crystal	space group	case	functional	result
tetragonal Pt$_{3}$RhHf$_{2}$	P4mm	in the Hf$_{2}$RhAu$_{3}$ lattice	PBEsol	density of states within about 0.2 eV of the Fermi level 1.019 states/eV per atom
orthorhombic SnHfTi$_{2}$	Cmcm	in the Ti$_{2}$TaSn lattice	LDA	density of states within about 0.2 eV of the Fermi level 0.766 states/eV per atom
trigonal TiHf$_{3}$P$_{4}$	P3m1	-	HSE06	density of states within about 0.2 eV of the Fermi level 0.204 states/eV per atom
monoclinic WTiVSi$_{6}$	P2	in the ZrTiWSi$_{6}$ lattice	PBEsol	density of states within about 0.2 eV of the Fermi level 0.437 states/eV per atom
VRu	P4/nmm	-	r2SCAN	density of states within about 0.2 eV of the Fermi level 0.784 states/eV per atom; mean Fermi velocity 3.933 10⁵ m/s; Drude plasma energy (mean over directions) 5.427 eV; Drude plasma energy (in the basal plane) 5.988 eV; Drude plasma energy (along c) 4.081 eV; resistivity times mean free path, ρλ (mean over directions) 7.726 10⁻¹⁶ Ω m²
hexagonal Zn$_{3}$Ni$_{2}$CoZr$_{3}$	P$\bar{6}$2m	-	r2SCAN	density of states within about 0.2 eV of the Fermi level 0.733 states/eV per atom; spin polarisation near the Fermi level -0.07 %; largest spin moment on one atom 0.941 μB
Pt2NiRu5	I4/mmm	-	optB86b-vdW	density of states within about 0.2 eV of the Fermi level 1.308 states/eV per atom
hexagonal Pd$_{2}$Si$_{3}$	P6$_{3}$/mmc	uniaxial [0001] strain of -1.2%	rev-vdW-DF2	density of states within about 0.2 eV of the Fermi level 0.289 states/eV per atom; energy relative to the unstrained cell 1.364 meV/atom; uniaxial stress, positive in tension -2.283 GPa